r2SCAN gives LiCrS2 (P6_3mc, no. 186) a shear modulus of 44 GPa and a Young's modulus of 108 GPa.
r²SCAN+rVV10 predicts that YAgTeS (P3m1, no. 156) has a shear modulus of 12.6 GPa and a Young's modulus of 35.4 GPa.
r2SCAN gives SrBiRuO6 (P312) a shear modulus of 40 GPa and a Young's modulus of 106 GPa.
r²SCAN+rVV10 predicts that Li2HgSiTe4 (I-42m, no. 121) has a shear modulus of 12 GPa and a Young's modulus of 32 GPa.
r2SCAN gives VPdAu (C2/c) a shear modulus of 62 GPa and a Young's modulus of 164 GPa.
r²SCAN+U predicts that V4O9(OH) (Aem2, no. 39) has a shear modulus of 30 GPa and a Young's modulus of 75 GPa.
r2SCAN predicts that Co2O(PO4) (C2/c, no. 15) has a shear modulus of 77 GPa and a Young's modulus of 199 GPa.
r2SCAN predicts that A15 Nb3Os (Pm-3n, no. 223) has a shear modulus of 95 GPa and a Young's modulus of 252 GPa.